Simulation summary

formula; case; functional; remark; energy of mixing from TiSnS2Se2 and TiVS2Se2 as such sheets [meV/atom]
SnVTi2S4Se4; atomically thin sheet; MACE-MPA-0 (machine-learned potential); doubtful: the cell and its end members may not have kept one structure; 38.43